Computed values

formula, space group, system, theory, remark, result
orthorhombic ordered Hg0.75Zn0.25S0.5Se0.5, Cmm2, [100] axis strained uniaxially by -2%, PET-OMat-S+D3(BJ) (machine-learned potential), -, strain energy per atom 1.496 meV/atom; uniaxial stress σ (positive in tension) -0.891 GPa
Pd10CdGaAs2, Pmmm, -0.5% biaxial strain in the (100) plane, PET-OMAD-S (machine-learned potential), -, strain energy per atom 0.444 meV/atom; avg. in-plane stress (+ = tension) -0.945 GPa
La2Pd4GaAl3, P-4m2, "-3.6% uniaxial strain along [001], other dimensions held", HSE06, doubtful, strain energy per atom 12.37 meV/atom
rhombohedral graphite (C), R-3m, "+1.5% strain along [11-20], no Poisson relaxation", GFN1-xTB (tight binding), -, strain energy per atom 6.799 meV/atom; uniaxial stress σ (positive in tension) 16.73 GPa
Ba6SiGeO2, I-42m, "+3% uniaxial strain along [110], other dimensions held", mBEEF, -, strain energy per atom 4.382 meV/atom; uniaxial stress σ (positive in tension) 1.687 GPa
hexagonal Al3Co6Y2B, P-6m2, "-3% strain along [0001], no Poisson relaxation", MACE-MPA-0 (machine-learned potential), -, strain energy per atom 9.335 meV/atom; uniaxial stress σ (positive in tension) -7.346 GPa
trigonal Cu2MgBaP2, P-3m1, -3% isotropic strain within the (10-10) plane, SevenNet-0 (machine-learned potential), -, strain energy per atom 9.113 meV/atom; avg. in-plane stress (+ = tension) -2.428 GPa
SrAl2O4, P21, -0.5% biaxial strain in the (010) plane, PET-OMat-S (machine-learned potential), -, strain energy per atom 0.336 meV/atom; avg. in-plane stress (+ = tension) -0.749 GPa